r2SCAN meta-GGA run on YPd5Al7 [Imm2, #44] finished: DOS(EF) = 0.33 per eV per atom